## lanthanum selenide (LaSe), (110) slab, thickness ≈ 8 Å, Y substituted for the outermost La
optB88-vdW results
mean density of states in a window of roughly ±0.2 eV centred on EF: 0.613 states/eV per atom

## NaC in I41/acd, (110) surface, 7.1 Å film
AM05 results
theoretical band gap Eg: 3.49 eV

## WZrCS in P-6m2, oxygen on the sulfur site (O_S) (next to 6 Zr), 1/8 substitution
PBEsol results
mean density of states in a window of roughly ±0.4 eV centred on EF: 0.393 states/eV per atom

## TiAg3 intermetallic in Imm2
EAM (force field) results
remark: doubtful: the cell and its end members may not have kept one structure
enthalpy of mixing ΔH_mix with respect to pure P63/mmc titanium and P63/mmc silver: -4.288 meV/atom